Ni6CaAs4 (space group P-6m2) / hybrid DFT (HSE06) / density of states within about 0.4 eV of the Fermi level 0.346 states/eV per atom
Nb2ZrHfS8 (space group C2/m), P substituting for S (site 1 of 4), on 1 of 16 sublattice sites / HSE06+D3(BJ) / density of states within about 0.4 eV of the Fermi level 0.281 states/eV per atom
NiCo3Ti2Si4 (space group C222) / DFT (r2SCAN) / density of states within about 0.4 eV of the Fermi level 0.608 states/eV per atom
CoRhSrO6 (space group P312), neutral interstitial Rh, 27-atom simulation cell / AM05+U / density of states within about 0.4 eV of the Fermi level 0.626 states/eV per atom / spin polarisation near the Fermi level -5.33 % / net spin moment of the cell 2.118 μB / largest spin moment on one atom 0.196 μB
Zr4C3P (space group P6_3/mmc) / hybrid DFT (HSE06) / density of states within about 0.4 eV of the Fermi level 0.157 states/eV per atom
Ag2Ti (space group P6/mmm), In substituting for Ag, on 1 of 18 sublattice sites / DFT (LDA) / density of states within about 0.4 eV of the Fermi level 0.733 states/eV per atom
Cd2SnGeAs4 (space group I-42m) / SCAN+rVV10 / density of states within about 0.4 eV of the Fermi level 0.136 states/eV per atom
PtFe4Hf (space group F-43m), vanadium substituting for Hf, on 1 of 4 sublattice sites / rMS-RPBEl (remark: doubtful) / density of states within about 0.4 eV of the Fermi level 0.826 states/eV per atom / spin polarisation near the Fermi level -27.67 % / net spin moment of the cell 31.73 μB / largest spin moment on one atom 2.181 μB